Computed values

monoclinic Al1 Ga1 O4 Pb1 (#9) by DFT (LDA) (remark: doubtful: it includes the strain energy of another functional's geometry) → mixing enthalpy with respect to Ama2 PbGa2O4 and Ama2 PbAl2O4 5.389 meV atom⁻¹
hcp Mg (P63/mmc), neutral H interstitial, 36-atom cell, from the pure elements by PBE+D3 (remark: doubtful: it includes the strain energy of another functional's geometry) → E_form 0.15 eV
hexagonal Cd1 Sc1 Sn1 (#189) by DFT-PBE → V/N 23.9 A^3/atom
orthorhombic Hf1 O16 Ti6 Zr1 (#47) by DFT-PBEsol → V/N 10.9 A^3/atom
t-zirconium dioxide, La_Zr, sublattice concentration 1/8 by DFT-PBE → total spin moment per cell 0.997 μB, max. atomic spin moment m_s 0.081 μB
KI (Pm-3m), (110) surface, 12.3 Å film by DFT-PBE → mean nearest-neighbor separation 3.696 angstrom, film thickness (nucleus to nucleus) 9.277 angstrom, shortest interatomic distance 3.653 angstrom
rhombohedral Cd1 In1 O4 Sc1 (#160) by DFT-PBE → B_0 132 GPa
monoclinic Ge1 Si1 (#8), Cu_i (q = 0), supercell size: 30 atoms, chemical potential limit: Si-rich by LAK (remark: doubtful: it includes the strain energy of another functional's geometry) → E_form 2.24 eV
Sc2In3AlN6 (Pm), Pb substituting for In (site 2 of 3), 1 in 6 by DFT (LDA) (remark: doubtful) → total spin moment per cell 0.000 μB, max. atomic spin moment m_s 0.000 μB
B1 indium nitride(001) surface, thickness t = 14.0 Å by DFT (LDA) (remark: doubtful: it includes the strain energy of another functional's geometry) → surface energy per unit area 1.09 J m-2
orthorhombic Si4 V1 W1 (#65) by DFT (LDA) → electronic density of states near the Fermi level (within about 0.2 eV) 0.329 states/eV per atom
ZrNi4As2 (P42/mnm), (001) surface, 7.4 Å film by DFT-PBEsol → surface energy per unit area 1.87 J m-2
scheelite-type sodium perrhenate by SevenNet-0 (machine-learned potential) → V/N 15.0 A^3/atom
tetragonal Li1 O2 Sb1 (#99), isolated sheet, 1L by rev-vdW-DF2 → CBM effective mass 0.35 mₑ
VMnC (I-4m2), (100) surface, 3.9 Å film by PW91 (remark: doubtful) → calculated band gap E_g 0.00 eV
trigonal Cu1 Ga1 S1 Se1 (#156) by DFT-PBEsol → a-axis length 3.867 angstrom, unit-cell parameter c 6.321 angstrom, crystallographic density D_x 4.957 g/cm3, mean nearest-neighbor separation 2.308 angstrom, shortest interatomic distance 2.263 angstrom
trigonal C1 N1 Ti2(10-10) surface (#164), thickness t = 7.8 Å by DFT-PBE → surface energy per unit area 2.39 J m-2
orthorhombic In2 S1 Se1(100) surface (#31), thickness t = 8.1 Å by DFT-PBEsol → ionization potential 5.44 eV
beta-silicon carbide(110) surface, slab thickness 7.8 Å, H-passivated by DFT-PBE → CBM depth below vacuum 3.03 eV
bcc iron(110) surface, thickness t = 3.9 Å by DFT-PBEsol → mean nearest-neighbor separation 2.388 angstrom, film thickness (nucleus to nucleus) 1.940 angstrom, shortest interatomic distance 2.388 angstrom
trigonal Se4 Sn1 Ti1 (#164) by PBE+D3(BJ) → a-axis length 3.683 angstrom, unit-cell parameter c 11.86 angstrom
FeNiB2 (Pmn21), (100) surface, 4.6 Å film by DFT-PBEsol (remark: doubtful) → mean nearest-neighbor separation 1.936 angstrom, film thickness (nucleus to nucleus) 3.149 angstrom, shortest interatomic distance 1.828 angstrom
monoclinic As1 Ga1 Ta1 (#5) by DFT-PBEsol → ΔH_f -0.31 eV/atom
tetragonal tungsten trisulfide (#130), isolated sheet, 1L by PET-OMat-S+D3(BJ) (machine-learned potential) → energy of cleavage 0.39 J m-2